First-principles data

DFT-LDA gives C2H6Br5SeTa (Cmc2_1, no. 36) a hole mass (harmonic mean over directions) of 2.537 m_e.
MS2 gives ordered Sn0.5Ge0.25Si0.25O2 (I-4, no. 82) (remark: doubtful) a hole mass (harmonic mean over directions) of 6.818 m_e.
GLLB-SC predicts that BeCdHgSe3 (P3m1, no. 156) (+1% biaxial strain in the (0001) plane) has a hole mass (harmonic mean over directions) of 0.225 m_e.
r2SCAN meta-GGA gives Ba2Si3O8 (P2_1, no. 4) (remark: doubtful) a hole mass (harmonic mean over directions) of 5.280 m_e.
HSEsol predicts that C18H16S2 (P21/c) (at 3 GPa) (remark: doubtful) has a hole mass (harmonic mean over directions) of 2.585 m_e.
MS-B86bl predicts that MgIn2Se4 (P-42m) has a hole mass (harmonic mean over directions) of 0.476 m_e.
r2SCAN+rVV10 predicts that ordered GeS0.5Se0.5 (Pmn2_1, no. 31) has a hole mass (harmonic mean over directions) of 0.353 m_e.
r2SCAN+rVV10 gives CS2 (P4_2/mnm, no. 136) (at 1 GPa) (remark: doubtful) a hole mass (harmonic mean over directions) of 0.876 m_e.
r2SCAN+D3(BJ) predicts that CdSc2S4 (R-3m) has a hole mass (harmonic mean over directions) of 0.973 m_e.
GGA-PBEsol gives KPH (P1, no. 1) (+1.5% uniaxial strain along [100]) (remark: doubtful) a hole mass (harmonic mean over directions) of 2.343 m_e.
TASK gives PbBeZn2Se4 (P3m1) a hole mass (harmonic mean over directions) of 0.478 m_e.
rVV10 predicts that C9H7P3 (P-1, no. 2) (+2% biaxial strain in the (001) plane) has a hole mass (harmonic mean over directions) of 1.906 m_e, an energy relative to the unstrained cell of 0.481 meV/atom and a mean in-plane stress, positive in tension of 0.303 GPa.
r2SCAN meta-GGA gives Sr4PSbICl (P-1, no. 2) (P-1 order) (remark: doubtful) a hole mass (harmonic mean over directions) of 0.899 m_e.
GGA-PBEsol predicts that TiSi4C5 (R3m, no. 160) (+1% uniaxial strain along [1-100]) has a hole mass (harmonic mean over directions) of 0.884 m_e, an energy relative to the unstrained cell of 1.274 meV/atom and a uniaxial stress, positive in tension of 3.820 GPa.
GGA-PBEsol gives GaAlAs2 (Pmc21) a hole mass (harmonic mean over directions) of 0.187 m_e.
rev-vdW-DF2 gives N (Immm, no. 71) (at 4.5 GPa) (remark: doubtful) a hole mass (harmonic mean over directions) of 3.265 m_e.